LuPbH in P-6m2 / DFT (r2SCAN) / optical absorption per unit volume of a small spherical particle in water between 400 and 700 nm 12 μm²/μm³ / optical absorption per unit volume of a small spherical particle in water between 700 and 1350 nm 7.6 μm²/μm³
SnY₆Se₅ in C2/m / r2SCAN+rVV10 / optical absorption per unit volume of a small spherical particle in water between 400 and 700 nm 20 μm²/μm³ / optical absorption per unit volume of a small spherical particle in water between 700 and 1350 nm 21 μm²/μm³
Au₃RuHf₂ in P4mm / DFT (r2SCAN) / optical absorption per unit volume of a small spherical particle in water between 400 and 700 nm 8.0 μm²/μm³ / optical absorption per unit volume of a small spherical particle in water between 700 and 1350 nm 4.4 μm²/μm³
Mg6PtAu2 in P-62m / DFT (r2SCAN) / optical absorption per unit volume of a small spherical particle in water between 400 and 700 nm 15 μm²/μm³ / optical absorption per unit volume of a small spherical particle in water between 700 and 1350 nm 3.0 μm²/μm³